Computed values

BaMgBiH (space group P4/nmm) by GGA-PBEsol => mh* (harmonic average over directions) 0.223 m_0
ZrSeHBr (space group R3m) by rev-vdW-DF2 => mh* (harmonic average over directions) 0.781 m_0
RbKNb2O6 (space group Amm2), 1/1 SL by HSE (remark: doubtful) => mh* (harmonic average over directions) 1.556 m_0
Cs2LuScTe4 (space group R-3m), 1/1 SL by r²SCAN => mh* (harmonic average over directions) 0.340 m_0
SrLiCuO2 (space group P-4m2), 2/2 SL by vdW-DF2 => mh* (harmonic average over directions) 1.367 m_0
Sc2SeSF2 (space group P2_1/m), 2/2 SL by r²SCAN => mh* (harmonic average over directions) 0.498 m_0
Li3AgH4Se2S2 (space group P2), 2/2 SL by rSCAN (remark: doubtful) => mh* (harmonic average over directions) 0.916 m_0
Cd2SiGeN4 (space group I-4), 3/3 SL by DFT-LDA => mh* (harmonic average over directions) 1.013 m_0
Na2SrCaSb2 (space group P-4m2), 3/3 SL by HSE => mh* (harmonic average over directions) 2.695 m_0
CsAg2IBrCl (space group Pmmn), 2/2 SL by GGA-PBEsol => mh* (harmonic average over directions) 0.892 m_0
scandium nitride (ScN) (space group P4_2/mnm) by GAM => mh* (harmonic average over directions) 2.060 m_0, median optical transition energy 5.442 eV
ScAgCdP2 (space group P3m1) by WC => mh* (harmonic average over directions) 0.156 m_0
GaBiAl2O6 (space group R3), 1/1 SL by GGA-PBEsol => mh* (harmonic average over directions) 1.676 m_0
CsAuSeS (space group Pmc2_1), 2/2 SL by MS1 (remark: doubtful) => mh* (harmonic average over directions) 1.292 m_0
4H-SnS2 (space group P63mc) by r2SCAN+D3(BJ) (remark: doubtful) => mh* (harmonic average over directions) 1.393 m_0
Cd3Zn3SeSTe4 (space group Pm), 1/1 SL by r²SCAN => mh* (harmonic average over directions) 0.242 m_0
NiPtO4 (space group P-3m1), 2/2 SL by r²SCAN => mh* (harmonic average over directions) 2.437 m_0
RuPS (space group P2_1/c) by r²SCAN => mh* (harmonic average over directions) 0.694 m_0
Ba2CPNIBr (space group Pm), 2 + 2 superlattice by GGA-PBEsol (remark: doubtful) => mh* (harmonic average over directions) 1.807 m_0
Ba2H2O2BrCl (space group P3m1), 2/2 SL by r2SCAN+D3(BJ) (remark: doubtful) => mh* (harmonic average over directions) 5.466 m_0
ZnCd5SeSTe4 (space group P3m1), 2/2 SL by GGA-PBEsol (remark: doubtful: the gap is so narrow that the bands may be inverted) => mh* (harmonic average over directions) 0.225 m_0
InBiTeSe (space group R3m), 1/1 SL by HSE => mh* (harmonic average over directions) 0.080 m_0
LaAgCdP2 (space group P3m1) by GGA-PBEsol => mh* (harmonic average over directions) 0.238 m_0
Ru2P2SeS (space group Pc), 2/2 SL by mTASK => mh* (harmonic average over directions) 0.602 m_0